First-principles data

Calculations on a Ga atom (with a share of the trapped electrons; neighbours O at 1.87, 1.91, 2.09 and 2.10 Å; nearest metal Zn at 2.50 Å; 1.81 Å from the defect) at an O vacancy (charge 0; the missing O was bonded to 1 Ga and 3 Zn; nearest metals Zn at 1.7 Å, Ga at 1.8 Å, Zn at 2.2 Å, Zn at 3.3 Å and Zn at 3.5 Å) in amorphous InGaZnO4 of low density (5.53 g/cm³) with r2SCAN ΔSCF (remark: not checked against measurements; a learned potential made the glass) yield a core-level Ga 2p binding-energy shift (relative to its element's mean in the defect-free film) of -0.71 eV.